Within HSE06, O-deficient site (V_O) with 2 H added, close to the a-SiO2/a-InGaZnO4 interface (a-InGaZnO4 side of interface 1, d = 2.2 Å) (remark: one site in one model; a lower structure may be missing; the passivant doesn't stay bonded at the defect; includes a wider rearrangement of the stack; an unsure charge correction; not checked against measurements) is found to have a binding energy (positive if bound) relative to 2 free H atoms (Fermi level at the VBM of amorphous InGaZnO4) of 11.40 eV and a binding energy (positive if bound) relative to 2 free H atoms (Fermi level at mid-gap of amorphous InGaZnO4) of 8.78 eV.